DFT results

* VO [Pbcm]: r2SCAN+U total magnetic moment per atom 0.00 μB per atom
* MoFeO4 [Pnc2]: r2SCAN+U maximum magnetic moment on an individual atom 3.96 Bohr magnetons, magnetisation μ0M 0.00 T, lowest energy among non-FM spin configurations, referenced to FM -73 meV per magnetic atom
* Ir4Fe3B [P6_3/mmc]: r²SCAN V/N 12.7 Å^3/atom
* Sc6MgK8GeS16 [P2/m]: HSE V/N 22.8 Å^3/atom
* Mn2V2C3 [R-3m]: GGA-PBEsol calculated energy band gap 0.00 eV
* Ga3Cu5Cr2 [P4/mmm]: r²SCAN V/N 13.1 Å^3/atom
* MoZr3N5 [P2_1/m]: HSE calculated minimum direct band gap 0.79 eV, density ρ 6.98 g/cc
* SrTaCu2As3 [P-4m2]: r²SCAN V/N 20.4 Å^3/atom
* Co2Pr2O7 [Fd-3m]: r2SCAN+U density ρ 6.44 g/cc, signed distance to the hull of all other phases (positive above) 176 meV/atom
* BeMg3O4 [Cmc2_1]: HSE calculated energy band gap 6.02 eV
* SnCo8Fe7 [I4/mmm]: r²SCAN maximum magnetic moment on an individual atom 3.14 Bohr magnetons, magnetisation μ0M 2.15 T, abs((N_↑ − N_↓)/(N_↑ + N_↓)) at EF 12 %, lowest energy among non-FM spin configurations, referenced to FM 83 meV per magnetic atom
* BaSbTe3 [P2_1/c]: r²SCAN B0 23 GPa